compound; space group; theory; cell volume per atom [A^3/atom]
CdHgZnTe3; Imm2; PET-OMAD-S+D3(BJ) (machine-learned potential); 31.0
Ba2S3; I41md; r²SCAN; 29.1
TiSnSe4; P2/m; optB88-vdW; 25.2
Ir2AlSi2; P-3m1; PET-OMat-S (machine-learned potential); 15.0
Al8P6SbAs; R3m; GFN1-xTB (tight binding); 22.0
Ca6SiGeO2; Imm2; SevenNet-0 (machine-learned potential); 21.3
YAl5N6; C2/m; LAK; 9.5
AlGaO3; Pm; MACE-MPA-0+D3(BJ) (machine-learned potential); 9.8
PbSnS2; R-3m; GGA-PBEsol; 24.7
Mg2TiGeO6; R3; GGA-PBE; 10.5
Hf2ZrPtS8; P-1; PET-OMat-S+D3(BJ) (machine-learned potential); 20.7
GeCSi6; P-42m; GGA-PBEsol; 17.5
MgCoNi2C; P4/mmm; GGA-PBEsol; 10.6
CsCd4P3; R-3m; r²SCAN+D3(BJ)-ATM; 25.9
PtNiCu2; Cm; PET-OMat-S (machine-learned potential); 12.6
CuAgI2; P-4m2; GGA-PBE; 32.3